Q: What does PBEsol give for RbTiPBr2 (P-6m2)?
A: The volume is 29 A^3/atom.